Simulation summary

Formula  Space group  System  Theory  Remark  Result
(111) L12 ScRh$_{3}$ surface  -  6.7 Å thick film  DFT-r2SCAN  -  surface energy σ 2.05 J/m2
(001) MgZnO$_{2}$ surface  I4$_{1}$/amd, tetragonal  4.3 Å thick film  DFT-r2SCAN  -  ionization potential 4.66 eV
(001) Ta$_{4}$Nb surface  I4/m, tetragonal  11.5 Å thick film  DFT (LDA)  -  vacuum work function 3.96 eV
Co$_{4}$GaSe$_{8}$  F$\bar{4}$3m, cubic  -  DFT-PBEsol  -  softest optical mode frequency at q = 0 (negative if unstable) 97.84 cm-1
Cs$_{4}$HBr$_{3}$  Cmmm, orthorhombic  -  DFT (LDA)  -  formation enthalpy -1.59 eV atom⁻¹
Sn$_{3}$CuAg$_{2}$  R$\bar{3}$c, rhombohedral  -  PET-MAD-S 1.6 (machine-learned potential)  -  B$_{0}$ 70 GPa
La$_{3}$RhO$_{7}$  Cmcm, orthorhombic  -  DFT-PBEsol  doubtful  electron spin polarization in an energy window around E$_{F}$ -48.10 %
Ga$_{6}$PAs$_{4}$Sb  Pmm2, orthorhombic  neutral Sb-on-Ga antisite (site 3 of 6), 24-atom simulation cell  TPSS  -  calculated energy gap between occupied and unoccupied states 0.000 eV
TiSn$_{3}$SSe$_{7}$  P3m1, trigonal  N at the Se position (site 4 of 7), 1 of 28 replaced  BEEF-vdW  -  net spin magnetic moment per cell 0.933 μB; max. atomic spin moment m$_{s}$ 0.545 μB
CsUTiTe$_{5}$  Pmma, orthorhombic  neutral vacant Cs site, 32-atom simulation cell  DFT-PBEsol  -  mean radial displacement of the defect's first coordination shell (positive outward) -0.020 angstrom; maximum host-atom displacement Δr$_{max}$ 0.058 angstrom
Ni$_{4}$AgIn  F$\bar{4}$3m, cubic  Au at the Ag position, 1 of 4 replaced  vdW-DF3-opt1  not the ground state; doubtful  near-Fermi-level density of states (DOS, window half-width ≈ 0.4 eV) 1.020 states/eV per atom
RbZnP  P6$_{3}$/mmc, hexagonal  -  PET-OMat-S (machine-learned potential)  -  Hill-averaged shear modulus G$_{H}$ 22.54 GPa; VRH Young's modulus 55.55 GPa; stiffness matrix element C11 99.37 GPa; stiffness matrix element C12 29.27 GPa; stiffness matrix element C13 8.52 GPa; stiffness matrix element C33 47.66 GPa